- hafnium tantalum carbide Hf₂Ta₂C₃ (#160), (11-20) slab, 4.8 Å slab: r²SCAN surface energy 3.3 J m-2
- Ti-Ir-Sn compound Ti₂Ir₃Sn₂ (#160), (11-20) slab, 4.4 Å slab: GGA-PBEsol surface energy 1.6 J m-2
- gadolinium cobalt aluminum germanide Gd₂CoAl₄Ge₂ (#139), (1 0 0) slab, 6.2 Å slab: PET-OMat-S (machine-learned potential) surface energy 1.4 J m-2
- ScCuOS (#166), (11-20) slab, 5.4 Å slab: r²SCAN surface energy 1.0 J m-2
- Ti-Cu-Ga compound Ti₄CuGa₅ (#83), (1 1 0) slab, 17.5 Å slab: r²SCAN surface energy 2.1 J m-2
- magnesium cadmium sulfide MgCdS₂ (#33), (0 1 0) slab, 8.1 Å slab: r²SCAN surface energy 0.5 J m-2
- zirconium copper arsenide Zr₄CuAs (#124), (1 0 1) slab, 6.2 Å slab: LDA (remark: doubtful: it includes the strain energy of another functional's geometry) surface energy 2.0 J m-2
- strontium gold silicide SrAu₆Si (#166), (10-10) slab, 3.9 Å slab: r²SCAN surface energy 0.7 J m-2